the gas-phase dissociative ionization e⁻ + MgCpH → MgCp + H⁺ + 2 e⁻ was studied in PBE0-D3(BJ)//ωB97X-D3(BJ) (remark: not checked against measurements), where its thermochemical reaction threshold ΔE(0 K) equals 16.48 eV.